{"formula": "O6 Pb1 Sr2 Ti1", "sg": "Fm3̄m", "xc": "rSCAN", "formation energy [eV per atom]": -2.67}